Formula  Space group  Case  Theory  Remark  Result
Ba<sub>2</sub>Nb<sub>5</sub>O<sub>9</sub>  P4/mmm  pair of Ba_Nb and Nb_Ba antisite defects, charge: 0  r2SCAN  -  energy to exchange two nearby atoms 7.74 eV
Rb3YF6  Fm-3m  (110) surface, ending in 2 F over Rb3YF2  r2SCAN  -  outer atoms move out from slab middle (F) -0.44 Å
Ag2ZnSnS4  I-4  Ag vacancy, site 2c at 0 0.5 0.25, in the growth that favours it most  r2SCAN with HSE06 band edges  -  formation energy with Fermi level at valence band top (charge +1) 1.30 eV; formation energy with Fermi level at valence band top (charge 0) 1.26 eV; formation energy with Fermi level at valence band top (charge -1) 1.34 eV
Ba<sub>3</sub>Al<sub>4</sub>O<sub>9</sub>  P-1  K on the Ba site (KBa), 2i site at (0.3, 0.22, 0.46), under the growth conditions most favorable for the defect  r2SCAN with HSE06 band edges  further charges may be stable  formation energy with Fermi level in mid gap 0.25 eV